Computed values

Calculations on Ac2MnScO6 (space group P4/mmm) with r²SCAN+U yield a spectral reflectance R(λ) at 450 nm of 13 %, a spectral reflectance R(λ) at 550 nm of 11 %, a spectral reflectance R(λ) at 633 nm of 9 % and a spectral reflectance R(λ) at 650 nm of 8 %.
Calculations on tetragonal MnPd<sub>7</sub>As<sub>2</sub> (space group No. 139) with DFT (r2SCAN) yield a spectral reflectance R(λ) at 450 nm of 54 %, a spectral reflectance R(λ) at 550 nm of 55 %, a spectral reflectance R(λ) at 633 nm of 59 % and a spectral reflectance R(λ) at 650 nm of 59 %.
With DFT (r2SCAN), we obtain for tetragonal PdPt<sub>7</sub>Bi<sub>2</sub>As<sub>2</sub> (space group No. 139) a spectral reflectance R(λ) at 450 nm of 58 %, a spectral reflectance R(λ) at 550 nm of 63 %, a spectral reflectance R(λ) at 633 nm of 65 % and a spectral reflectance R(λ) at 650 nm of 65 %.
Calculations on rhombohedral Bi<sub>3</sub>Te<sub>4</sub> (space group No. 166) with r²SCAN+rVV10 yield a spectral reflectance R(λ) at 450 nm of 77 %, a spectral reflectance R(λ) at 550 nm of 74 %, a spectral reflectance R(λ) at 633 nm of 68 % and a spectral reflectance R(λ) at 650 nm of 67 %.
Calculations on cubic Y<sub>3</sub>InC (space group No. 221) with DFT (r2SCAN) yield a spectral reflectance R(λ) at 450 nm of 53 %, a spectral reflectance R(λ) at 550 nm of 44 %, a spectral reflectance R(λ) at 633 nm of 45 % and a spectral reflectance R(λ) at 650 nm of 45 %.
Calculations on trigonal AgTa<sub>2</sub>S<sub>4</sub> (space group No. 156) with r²SCAN+rVV10 yield a spectral reflectance R(λ) at 450 nm of 36 %, a spectral reflectance R(λ) at 550 nm of 28 %, a spectral reflectance R(λ) at 633 nm of 26 % and a spectral reflectance R(λ) at 650 nm of 27 %.
Calculations on rhombohedral MgZr<sub>3</sub>Ni<sub>8</sub> (space group No. 160) with DFT (r2SCAN) yield a spectral reflectance R(λ) at 450 nm of 57 %, a spectral reflectance R(λ) at 550 nm of 61 %, a spectral reflectance R(λ) at 633 nm of 64 % and a spectral reflectance R(λ) at 650 nm of 64 %.
Calculations on BaPt2In (space group P63/mmc) with DFT (r2SCAN) yield a spectral reflectance R(λ) at 450 nm of 38 %, a spectral reflectance R(λ) at 550 nm of 52 %, a spectral reflectance R(λ) at 633 nm of 52 % and a spectral reflectance R(λ) at 650 nm of 52 %.